Calculated properties

Calculations on Se substituting for B in w-BN in P63mc (1 in 24) with r2SCAN yield a total spin magnetic moment of the cell of 1 μ_B and a maximum local spin moment of 0.198 μ_B.
Calculations on a neutral germanium vacancy (next to 1 Ni, 3 Pt and 6 Ti) in orthorhombic Ge₄NiPt₃Ti₄ in Amm2 (simulation box of 24 atoms) with HSE06 (remark: doubtful) yield a total spin magnetic moment of the cell of 0.250 μ_B and a maximum local spin moment of 0.086 μ_B.
Calculations on a neutral I vacancy (site 4 of 4) in TeI4 in P-1 (30-atom cell) with r2SCAN+D3(BJ) yield a total spin magnetic moment of the cell of 1 μ_B and a maximum local spin moment of 0.305 μ_B.
Calculations on a sulfur atom occupying a bromine lattice site in a sheet of BrRhTe (1 in every 12 substituted) with r2SCAN yield a total spin magnetic moment of the cell of 1 μ_B and a maximum local spin moment of 0.292 μ_B.
Calculations on a silver atom occupying a zinc lattice site in tetragonal Mg₅O₆Zn in P4/mmm (1 in every 4 substituted) with HLE17 (remark: doubtful) yield a total spin magnetic moment of the cell of 0.913 μ_B.
Calculations on a zirconium atom occupying a barium lattice site (6-fold site) in gurimite (Ba₃O₈V₂) (dopant: Zr, 16.7%) with HSE06 yield a total spin magnetic moment of the cell of 2 μ_B.
Calculations on an arsenic atom occupying a cobalt lattice site in L10 CoPt in P4/mmm (1 in every 16 substituted) with N12 (remark: doubtful) yield a total spin magnetic moment of the cell of 32 μ_B.
With rVV10, we obtain for a manganese atom occupying a tellurium lattice site in trigonal InSiTe₃ in P3̄1m (1 in every 18 substituted) (remark: doubtful: the moment doesn't fit the electron count, so bands are partly filled on this k-mesh) a total spin magnetic moment of the cell of 3.75 μ_B and a maximum local spin moment of 3.791 μ_B.
Calculations on a phosphorus atom occupying a germanium lattice site in thortveitite-type Ge₂O₇Sc₂ (1 in every 6 substituted) with PBEsol yield a total spin magnetic moment of the cell of 0.968 μ_B and a maximum local spin moment of 0.172 μ_B.
Calculations on a sulfur atom occupying a chlorine lattice site in monoclinic Cl₂O₅Sb₄ in P2₁/c (1 in every 8 substituted) with PBEsol yield a total spin magnetic moment of the cell of 1 μ_B and a maximum local spin moment of 0.325 μ_B.
With HSE06, we obtain for an aluminum atom occupying a tin lattice site (site 2 of 4) in a sheet of HfSSe₉Sn₄ (dopant: Al, 12.5%) (remark: doubtful) a total spin magnetic moment of the cell of 0.000 μ_B and a maximum local spin moment of 0.109 μ_B.
With HSE06, we obtain for a neutral scandium vacancy in rhombohedral O₂ScY in R3̄m (simulation box of 28 atoms) (remark: doubtful) a total spin magnetic moment of the cell of 0.000 μ_B and a maximum local spin moment of 0.010 μ_B.
With HSE06, we obtain for a neutral copper interstitial in monoclinic Ag₂BaF₈Ir in P2/m (simulation box of 36 atoms) a total spin magnetic moment of the cell of 2 μ_B and a maximum local spin moment of 0.593 μ_B.
Calculations on a neutral cobalt vacancy (7-fold site) in tetragonal Co₅Sb₅V₄ in I4̄ (simulation box of 28 atoms) with PBEsol yield a total spin magnetic moment of the cell of 0.992 μ_B and a maximum local spin moment of 0.325 μ_B.
Calculations on a vanadium atom occupying a silicon lattice site in orthorhombic N₂SiZn (1 in every 8 substituted) with PBEsol yield a total spin magnetic moment of the cell of 1 μ_B and a maximum local spin moment of 0.764 μ_B.
With vdW-DF2, we obtain for a neutral P interstitial in SrP4 in P21/c (30-atom cell) (remark: doubtful: the moment doesn't fit the electron count, so bands are partly filled on this k-mesh) a total spin magnetic moment of the cell of 0.618 μ_B and a maximum local spin moment of 0.091 μ_B.
With r2SCAN, we obtain for a neutral nickel vacancy in monoclinic F₅NiSc in C2/c (simulation box of 28 atoms) (remark: not the ground state; doubtful: the run may have ended in a false, metastable or unconverged electronic or spin state) a total spin magnetic moment of the cell of 8 μ_B and a maximum local spin moment of 2.149 μ_B.
Calculations on a neutral zinc vacancy (next to 3 Se and 1 Te) in monoclinic Cd₄Se₅TeZn₂ in Cm (simulation box of 36 atoms) with PBEsol (remark: doubtful: the moment doesn't fit the electron count, so bands are partly filled on this k-mesh) yield a total spin magnetic moment of the cell of 0.754 μ_B and a maximum local spin moment of 0.127 μ_B.
With SOGGA, we obtain for a nitrogen atom occupying an oxygen lattice site (site 2 of 8) in monoclinic O₂Si in C2/m (1 in every 24 substituted) a total spin magnetic moment of the cell of 1 μ_B and a maximum local spin moment of 0.544 μ_B.
With vdW-DF2, we obtain for a neutral iron vacancy in monoclinic F₆FeNa₃ in P2₁/c (simulation box of 40 atoms) a total spin magnetic moment of the cell of 6 μ_B and a maximum local spin moment of 1.670 μ_B.
With PBEsol, we obtain for a nitrogen atom occupying a sulfur lattice site (site 8 of 9) in a sheet of Mo₃S₉SeW₂ (dopant: N, 5.56%) (remark: doubtful) a total spin magnetic moment of the cell of 0.333 μ_B and a maximum local spin moment of 0.073 μ_B.
Calculations on a tantalum atom occupying an yttrium lattice site in delafossite CuO₂Y in R3̄m (1 in every 7 substituted) with SCAN (remark: doubtful: the moment doesn't fit the electron count, so bands are partly filled on this k-mesh) yield a total spin magnetic moment of the cell of 1.481 μ_B and a maximum local spin moment of 0.785 μ_B.
Calculations on triclinic CIn₅N₅Sc in P1 (long dopant–dopant distance) with PBEsol (remark: doubtful: the moment doesn't fit the electron count, so bands are partly filled on this k-mesh) yield a total spin magnetic moment of the cell of 1.443 μ_B and a maximum local spin moment of 0.507 μ_B.
Calculations on an oxygen atom occupying a fluorine lattice site (site 2 of 3) in orthorhombic CsF₇Y₂ in Cmmm (1 in every 21 substituted) with AM05 yield a total spin magnetic moment of the cell of 1 μ_B and a maximum local spin moment of 0.727 μ_B.
With TASK, we obtain for a neutral fluorine vacancy (site 2 of 2) in monoclinic F₆InRh in C2/m (simulation box of 32 atoms) a total spin magnetic moment of the cell of 1 μ_B and a maximum local spin moment of 0.832 μ_B.
Calculations on As substituting for S (site 2 of 3) in AlPS3Se in P1 (1 in 18) with MGGAC yield a total spin magnetic moment of the cell of 1.012 μ_B and a maximum local spin moment of 0.390 μ_B.
Calculations on an iron atom occupying a germanium lattice site in orthorhombic Ga₂GeO₅ in Pnnm (1 in every 4 substituted) with PBEsol yield a total spin magnetic moment of the cell of 4 μ_B and a maximum local spin moment of 2.837 μ_B.
With TASK, we obtain for an iodine atom occupying a sulfur lattice site (site 2 of 3) in orthorhombic Ag₃PS₄ in Pmn2₁ (1 in every 16 substituted) a total spin magnetic moment of the cell of 0.998 μ_B and a maximum local spin moment of 0.238 μ_B.
With PBEsol, we obtain for Ti substituting for In in InAl3P4 in R3m (1 in 4) a total spin magnetic moment of the cell of 1 μ_B and a maximum local spin moment of 0.604 μ_B.
Calculations on a neutral zinc vacancy (site 4 of 6) in triclinic SSe₇Zn₈ in P1 (simulation box of 32 atoms) with DD-r2SCANH (remark: doubtful) yield a total spin magnetic moment of the cell of 0.000 μ_B.
With BEEF-vdW, we obtain for a sulfur atom occupying a bromine lattice site (next to 2 Ca) in monoclinic Br₄CaRb₂ in C2/m (1 in every 20 substituted) a total spin magnetic moment of the cell of 1.01 μ_B and a maximum local spin moment of 0.503 μ_B.
With PBEsol, we obtain for a mercury atom occupying a bismuth lattice site in hexagonal Bi₂O₉Si₃ in P6₃/m (1 in every 4 substituted) (remark: doubtful) a total spin magnetic moment of the cell of 0.434 μ_B and a maximum local spin moment of 0.054 μ_B.